DFT results

| Formula | Symmetry | Functional | E_f [eV per atom] |
|---|---|---|---|
| MgHf3C4 | Pm-3m | SCAN | -0.5 |
| Nb4C2SiSn | P-6m2 | DFT (PBEsol) | -0.6 |